Computed values

## (001)-oriented polar orthorhombic Hf0.5Zr0.5O2 (space group Pca2_1) between short-circuited (110)-oriented molybdenum electrodes, 8 cation planes thick, ordered alloy, bcc Mo strained to fit the film, abrupt single-domain model, polarization counted from cubic fluorite, polarized from bottom to top, with one O vacancy between cation planes 3 and 4 from the bottom, on a site that is fourfold in the bulk, one per 79 Å², neutral cell, planes counted from the interface that the polarization points away from
r2SCAN+rVV10 results
remark: not checked against measurements
defect-induced Δ(E_band − E_F) in cation plane 7: 0.01 eV
defect-induced Δ(E_band − E_F) in cation plane 8: 0.01 eV

## polar Pca2_1 Hf0.5Zr0.5O2(001) slab between the Ti faces of two TiN(111) electrodes shorted together, 8 cation planes thick, ordered alloy, rock-salt TiN strained to fit the film, abrupt single-domain model, polarization counted from cubic fluorite, polarized from bottom to top, with one O vacancy between cation planes 4 and 5 from the bottom, on a site that is fourfold in the bulk, one per 79 Å², neutral cell, planes counted from the interface that the polarization points away from
r2SCAN+rVV10 results
remark: not checked against measurements; the film became distorted at an interface
defect-induced Δ(E_band − E_F) in cation plane 7: -0.01 eV
defect-induced Δ(E_band − E_F) in cation plane 8: 0.00 eV